Simulation summary

| Compound | Space group | Functional | Remark | Formation energy [eV per atom] |
|---|---|---|---|---|
| In₆S₃Sb₂Se | Amm2, orthorhombic | TM | doubtful: it includes the strain energy of another functional's geometry | -0.34 |
| AgAl₃Zr₄ | Pmmm, orthorhombic | HSE06 | - | -0.35 |
| Mg₂Si₃ | Pnnm, orthorhombic | rev-vdW-DF2 | doubtful: the cell isn't fully relaxed | 0.32 |
| BeCd₂MgS₄ | Pm, monoclinic | PBEsol | - | -0.89 |
| ordered ZnTe₀.₅Se₀.₅ | Cm, monoclinic | MACE-MPA-0 (machine-learned potential) | - | -0.48 |
| IrMgZn | Imma, orthorhombic | rSCAN | doubtful: it includes the strain energy of another functional's geometry | -0.40 |
| IrRh₂V | P4/mmm, tetragonal | r2SCAN | - | -0.46 |
| As₂CuGa₃Se₂ | P4̄m2, tetragonal | vdW-DF3-opt1 | - | -0.37 |
| MgSb₂Zn₂ | P3̄m1, trigonal | HSE06 | doubtful: it includes the strain energy of another functional's geometry | -0.21 |
| Ag₂CaSe₂ | I4/mmm, tetragonal | MS0 | - | -0.76 |
| CdTe5 | P2/m | OFR2 | - | -0.09 |
| RhRu | Pm-3m | PBEsol | - | 0.56 |
| Ti2NbSn | Cmcm | AM05 | doubtful: it includes the strain energy of another functional's geometry | -0.36 |
| Be₂CdHgSe₄ | I4̄, tetragonal | WC | - | -0.58 |
| Hf₂PtTi₃ | R3̄m, rhombohedral | r2SCAN+SOC | - | -0.49 |
| V4InGaC2 | P-6m2 | BEEF-vdW | - | -0.43 |
| ordered Mg₀.₂₅Cd₀.₇₅Te | Amm2, orthorhombic | r2SCAN+SOC | - | -0.68 |
| GaMgSnY | Pmmm, orthorhombic | PBEsol | - | -0.54 |
| NiRuScZn | Pmmm, orthorhombic | HSE06 | doubtful: it includes the strain energy of another functional's geometry | -0.46 |
| AuCuGe₂Lu₂ | P3m1, trigonal | r2SCAN | - | -0.76 |
| Ag₂HgS₂Se₂Si | C2, monoclinic | rev-vdW-DF2 | - | -0.31 |
| Cl₂I₂RbSTa | C2, monoclinic | PBEsol | - | -1.25 |
| AgKO | P4/nmm, tetragonal | LDA | - | -0.64 |
| SSbScSeTe | Cm, monoclinic | SevenNet-l3i5+D3(BJ) (machine-learned potential) | - | -0.95 |